Calculated properties

## anatase (titanium dioxide), Ni incorporated on the Ti sublattice, μ_i = μ_i(pure element) for every species
r2SCAN with HSE06 band edges results
remark: not checked against measurements
formation energy with Fermi level in mid gap: 8.34 eV
most stable charge with Fermi level in mid gap: -1 e

## monoclinic HZO in P21, La incorporated on the Hf sublattice, ordered alloy, chemical potentials referenced to the elemental phases
rev-vdW-DF2 with HSE06 band edges results
remark: not checked against measurements
formation energy with Fermi level in mid gap: 1.69 eV
most stable charge with Fermi level in mid gap: -1 e

## tetragonal GeSi3 in P-4m2, Al incorporated on the Si sublattice, ordered alloy, 2g site coordinated by 2 Si and 2 Ge (mean distance 2.38 Å), elemental reservoirs
rev-vdW-DF2 with HSE06 band edges results
remark: not checked against measurements
formation energy with Fermi level in mid gap: 0.50 eV
most stable charge with Fermi level in mid gap: -1 e

## CdI2-type hafnium disulfide, Zn incorporated on the Hf sublattice, μ_i = μ_i(pure element) for every species
r2SCAN+rVV10 with HSE06 band edges results
remark: not checked against measurements
formation energy with Fermi level in mid gap: 5.05 eV
most stable charge with Fermi level in mid gap: -2 e

## YAG (YAG) in Ia-3d, interstitial Ta, μ_i = μ_i(pure element) for every species
HSE06 results
remark: a lower state may be missing; a hybrid suits this metal reservoir poorly; not checked against measurements
formation energy with Fermi level in mid gap: 3.92 eV
most stable charge with Fermi level in mid gap: 4 e
formation energy with Fermi level at valence band top (charge +4): -8.66 eV
formation energy with Fermi level at valence band top (charge +3): -4.76 eV
formation energy with Fermi level at valence band top (charge +2): -0.21 eV
formation energy with Fermi level at valence band top (charge +1): 4.92 eV

## 4H-SiC in P63mc, interstitial Ar, with the pure elements as reservoirs
r2SCAN with HSE06 band edges results
remark: a lower state may be missing; not checked against measurements
formation energy with Fermi level in mid gap: 13.59 eV
most stable charge with Fermi level in mid gap: 1 e

## tetragonal PbTiO3 in P4mm, Zn on Pb's site, with the pure elements as reservoirs
rev-vdW-DF2 with HSE06 band edges results
remark: not checked against measurements
formation energy with Fermi level in mid gap: 0.77 eV
most stable charge with Fermi level in mid gap: 0.00 e

## zinc blende aluminum arsenide, Li incorporated on the Al sublattice, μ_i = μ_i(pure element) for every species
rev-vdW-DF2 with HSE06 band edges results
remark: not checked against measurements
formation energy with Fermi level in mid gap: 1.37 eV
most stable charge with Fermi level in mid gap: -2 e

## cubic strontium titanate, Sb incorporated on the Sr sublattice, μ_i = μ_i(pure element) for every species
r2SCAN with HSE06 band edges results
remark: not checked against measurements
formation energy with Fermi level in mid gap: 4.56 eV
most stable charge with Fermi level in mid gap: 1 e

## polar orthorhombic zirconia, S incorporated on the O sublattice, at the 4a Wyckoff position, nearest neighbours 3 Zr + 1 O, d_avg = 2.23 Å, Δμ_i = 0 for all exchanged species, referenced to the pure elements
rev-vdW-DF2 with HSE06 band edges results
remark: not checked against measurements
formation energy with Fermi level in mid gap: 4.80 eV
most stable charge with Fermi level in mid gap: 0.00 e

## ferroelectric LiNbO3 in R3c, S on O's site, with the pure elements as reservoirs
HSE06 results
remark: not checked against measurements
formation energy with Fermi level in mid gap: 3.85 eV
most stable charge with Fermi level in mid gap: 2 e
formation energy with Fermi level at valence band top (charge +2): -1.38 eV
formation energy with Fermi level at valence band top (charge 0): 4.21 eV

## zinc blende boron phosphide in F-43m, interstitial O, μ_i = μ_i(pure element) for every species
HSE06 results
remark: a lower state may be missing; not checked against measurements
formation energy with Fermi level in mid gap: 0.05 eV
most stable charge with Fermi level in mid gap: 0.00 e
formation energy with Fermi level at valence band top (charge 0): 0.05 eV

## MgZnO2 in Pmc21, As on Zn's site, an ordered alloy, with the pure elements as reservoirs
rev-vdW-DF2 with HSE06 band edges results
remark: not checked against measurements
formation energy with Fermi level in mid gap: 1.93 eV
most stable charge with Fermi level in mid gap: 1 e

## h-BN in P63/mmc, In on B's site, with the pure elements as reservoirs
r2SCAN+rVV10 with HSE06 band edges results
remark: not converged with the cell's size; not checked against measurements
formation energy with Fermi level in mid gap: 7.18 eV
most stable charge with Fermi level in mid gap: 0.00 e

## zincite (zinc oxide), Sn incorporated on the Zn sublattice, μ_i = μ_i(pure element) for every species
rev-vdW-DF2 with HSE06 band edges results
remark: not checked against measurements
formation energy with Fermi level in mid gap: -0.29 eV
most stable charge with Fermi level in mid gap: 2 e

## cubic zinc telluride in F-43m, S incorporated on the Te sublattice, μ_i = μ_i(pure element) for every species
HSE06 results
remark: not checked against measurements
formation energy with Fermi level in mid gap: -0.52 eV
most stable charge with Fermi level in mid gap: 0.00 e
formation energy with Fermi level at valence band top (charge 0): -0.52 eV